Simulation summary

LDA gives Cd₂Pb₂Sb₃P (C2) (at the lattice parameters of Cd₂Ge₂Sb₃P) a DOS near E_F (about ±0.2 eV) of 0.479 states/eV per atom. LDA gives α-Ti (P63/mmc) (+2.25% shear strain between [0001] and [11-20]) (remark: doubtful: the average over energy may be far from the value at the Fermi level itself, and can even change the other way) a DOS near E_F (about ±0.2 eV) of 1.221 states/eV per atom. r²SCAN gives Ni₃S (C2/m) (sheared by +1.8% between the [010] and [100] axes) a DOS near E_F (about ±0.2 eV) of 0.925 states/eV per atom, an E(ε) − E(0) of 0.645 meV/atom and a shear stress component of 0.979 GPa. HSE predicts that Sr₂ZrTaO₆ (Fm3̄m) (-1% [110] uniaxial strain) has a DOS near E_F (about ±0.2 eV) of 0.176 states/eV per atom.